Simulation summary

We ran DFT-HSE06 on the La_Ca-F_i associate in α-CaF2 (in its lowest form at each charge) (remark: the supercell may bias an open shell's anisotropy; not checked against measurements) and found that its minimum dE_f/dε over defect orientations for biaxial tensile strain in the (001) plane, q = +1, EF at the VBM is -136 meV/%, its maximum dE_f/dε over defect orientations for biaxial tensile strain in the (001) plane, q = +1, EF at the VBM is -126 meV/%, its minimum ∂E_form/∂ε over orientations, uniaxial tension along [110] with lateral relaxation, charge state +1, Fermi level at Ev is -50 meV/% and its strain coefficient of the formation energy (tension positive) for uniaxial loading along [110] with free lateral relaxation, most positive over orientations, charge +1, Fermi level at EV is -19 meV/%.
We ran DD-r2SCAN on the Zn_Al-Zn_Al associate in α-Al2O3 (space group R-3c) (in its lowest form at each charge) (remark: the supercell may bias an open shell's anisotropy; not checked against measurements) and found that its rate of change of formation energy with (001) in-plane biaxial tensile strain at charge 0 is -306 meV/%, its strain sensitivity of the defect formation energy under [100] uniaxial tensile stress, signed minimum over orientations (q = 0) is -128 meV/% and its highest slope of formation energy vs. tensile strain among defect orientations, uniaxial stress along [100], charge 0 is -71 meV/%.
We ran DFT-HSE06 on the W_Hf-Y_Hf associate in ordered Hf0.5Zr0.5O2 (space group Pc) (an ordered alloy, in its lowest form at each charge) (remark: the supercell may bias an open shell's anisotropy; not checked against measurements) and found that its strain derivative of the defect formation energy, dE_f/dε, for biaxial tension in the (001) plane, q = -1, EF at the VBM is -74 meV/% and its strain coefficient of the formation energy for uniaxial stress along [100], tension positive, charge state q = -1, EF = VBM is 9 meV/%.
When C on O's site next to Sc on Zr's site in monoclinic ZrO2 (space group P21/c) (in its lowest form at each charge) is calculated with DFT-HSE06 (remark: the supercell may bias an open shell's anisotropy; not checked against measurements), the strain derivative of the defect formation energy, dE_f/dε, for biaxial tension in the (001) plane, q = +1, EF at the VBM is -11 meV/% and the strain coefficient of the formation energy for uniaxial stress along [100], tension positive, charge state q = +1, EF = VBM is -27 meV/%.
We ran DFT-HSE06 on Sc on Sn's site in rutile SnO2 (space group P42/mnm) (in its lowest form at each charge) (remark: the supercell may bias an open shell's anisotropy; not checked against measurements) and found that its rate of change of formation energy with (001) in-plane biaxial tensile strain at charge 0 is -54 meV/% and its dE_f/dε (uniaxial stress ∥ [100], tensile ε > 0, q = 0) is -11 meV/%.
We ran DD-r2SCAN on Sc on Hf's site next to Si on Hf's site in HfO2 (space group Pca21) (in its lowest form at each charge) (remark: the supercell may bias an open shell's anisotropy; not checked against measurements) and found that its strain derivative of the defect formation energy, dE_f/dε, for biaxial tension in the (001) plane, q = -2, EF at the VBM is -100 meV/% and its strain coefficient of the formation energy for uniaxial stress along [100], tension positive, charge state q = -2, EF = VBM is 13 meV/%.
When the Mg_Si-Li_i associate in low quartz (SiO2) (in its lowest form at each charge) is calculated with DFT-r2SCAN (remark: the spin is unsure; the supercell may bias an open shell's anisotropy; not checked against measurements), the strain derivative of the defect formation energy, dE_f/dε, for biaxial tension in the (001) plane, q = +1, EF at the VBM is -107 meV/%, the minimum ∂E_form/∂ε over orientations, uniaxial tension along [100] with lateral relaxation, charge state +1, Fermi level at Ev is -71 meV/% and the strain coefficient of the formation energy (tension positive) for uniaxial loading along [100] with free lateral relaxation, most positive over orientations, charge +1, Fermi level at EV is 6 meV/%.
When the Ti_Si-H_i associate in β-Si3N4 (in its lowest form at each charge) is calculated with DD-r2SCAN (remark: the supercell may bias an open shell's anisotropy; not checked against measurements), the rate of change of formation energy with (001) in-plane biaxial tensile strain at charge 0 is -213 meV/%, the strain sensitivity of the defect formation energy under [100] uniaxial tensile stress, signed minimum over orientations (q = 0) is -136 meV/% and the highest slope of formation energy vs. tensile strain among defect orientations, uniaxial stress along [100], charge 0 is 14 meV/%.
We ran DD-r2SCAN on Cd on Ga's site in beta-Ga2O3 (space group C2/m) (in its lowest form at each charge) (remark: the supercell may bias an open shell's anisotropy; not checked against measurements) and found that its rate of change of formation energy with (001) in-plane biaxial tensile strain at charge 0 is -196 meV/% and its dE_f/dε (uniaxial stress ∥ [100], tensile ε > 0, q = 0) is -40 meV/%.
We ran DD-r2SCAN on the N_O-Si_Al associate in rhombohedral perovskite LaAlO3 (in its lowest form at each charge) (remark: rough, as the host's stress is far from linear; the supercell may bias an open shell's anisotropy; not checked against measurements) and found that its strain derivative of the defect formation energy, dE_f/dε, for biaxial tension in the (001) plane, q = +1, EF at the VBM is 58 meV/%, its minimum ∂E_form/∂ε over orientations, uniaxial tension along [100] with lateral relaxation, charge state +1, Fermi level at Ev is -28 meV/% and its strain coefficient of the formation energy (tension positive) for uniaxial loading along [100] with free lateral relaxation, most positive over orientations, charge +1, Fermi level at EV is 43 meV/%.
When Ca on Y's site next to N on O's site in cubic Y2O3 (space group Ia-3) (in its lowest form at each charge) is calculated with DD-r2SCAN (remark: the supercell may bias an open shell's anisotropy; not checked against measurements), the minimum dE_f/dε over defect orientations for biaxial tensile strain in the (001) plane, q = -1, EF at the VBM is -73 meV/%, the maximum dE_f/dε over defect orientations for biaxial tensile strain in the (001) plane, q = -1, EF at the VBM is -45 meV/%, the minimum ∂E_form/∂ε over orientations, uniaxial tension along [110] with lateral relaxation, charge state -1, Fermi level at Ev is -46 meV/% and the strain coefficient of the formation energy (tension positive) for uniaxial loading along [110] with free lateral relaxation, most positive over orientations, charge -1, Fermi level at EV is -12 meV/%.
We ran HSEsol on the Ga_Ge-Si_Ge associate in rutile GeO2 (in its lowest form at each charge) (remark: the supercell may bias an open shell's anisotropy; not checked against measurements) and found that its strain derivative of the defect formation energy, dE_f/dε, for biaxial tension in the (001) plane, q = +1, EF at the VBM is -17 meV/% and its strain coefficient of the formation energy for uniaxial stress along [100], tension positive, charge state q = +1, EF = VBM is -4 meV/%.